Within LAK on r2SCAN geometries, an O atom (bonded to 1 In, 1 Ga and 1 Zn at 1.87 to 2.09 Å) in amorphous InGaZnO4 of low density (4.75 g/cm³) (defect-free, quenched sample 2) (remark: such values missed their lab check; a learned potential made the glass) is found to have a ¹⁷O QCC (C_Q) of 4.83 MHz.